DFT results

Cl2HNa3 [P-3m1, no. 164] was studied in hybrid DFT (HSE06), where its theoretical electronic band gap equals 5.13 eV. Within hybrid DFT (HSE06), GeMoSi3V [Cm, no. 8] is found to have a theoretical electronic band gap of 0.00 eV. In the lab, unstrained InP (cubic (-43m), F-43m) shows a band gap of 1.35 eV. Within hybrid DFT (HSE06), zinc-blende InP [F-43m] (+0.8% uniaxial strain along [110]) is found to have a theoretical electronic band gap of 1.32 eV. Within hybrid DFT (HSE06), AuNi2PtSi2 [P3m1, no. 156] is found to have a theoretical electronic band gap of 0.00 eV. Within GLLB-SC, Ge2Si5Sn [I-42m, no. 121] is found to have a theoretical electronic band gap of 0.87 eV. cubic perovskite O3SiSr (5 GPa) was studied in DFT (r2SCAN), where its theoretical electronic band gap equals 4.10 eV. Within SG4, L12 Pt3Ag [Pm-3m] is found to have a theoretical electronic band gap of 0.00 eV. Nb3O10V [P1, no. 1] was studied in hybrid DFT (HSE06), where its theoretical electronic band gap equals 3.93 eV. Within DFT (r2SCAN), Pb3S2Se2Sn [Cm, no. 8] (remark: doubtful: the cells may differ in a second way, such as a distortion that only some of them made, so their differences needn't come from the stated change) is found to have a theoretical electronic band gap of 0.57 eV. CaSe8Sr3 [P2, no. 3] (uniaxial [001] strain of +0.8%) was studied in hybrid DFT (HSE06), where its theoretical electronic band gap equals 1.45 eV. Pb4SSe3 [R-3m, no. 166] was studied in hybrid DFT (HSE06), where its theoretical electronic band gap equals 0.78 eV. Within r2SCAN+rVV10, Mg2NbPd3 [P4/mmm] (-1% biaxial strain in the (100) plane) is found to have a theoretical electronic band gap of 0.00 eV. Within DFT-PBEsol, LiTiPtIn [F-43m] is found to have a theoretical electronic band gap of 1.04 eV. In the lab, CdS (P63mc) shows a band gap of 2.42 eV (bulk). Within hybrid DFT (HSE06), rock-salt CdS [Fm-3m] is found to have a theoretical electronic band gap of 1.23 eV. Within hybrid DFT (HSE06), Y2Ag2ZnHgGa4 [C222] is found to have a theoretical electronic band gap of 0.00 eV. Within DD-PBE0+SOC, Al2GaIn2N5 [R-3m, no. 166] is found to have a theoretical electronic band gap of 2.76 eV.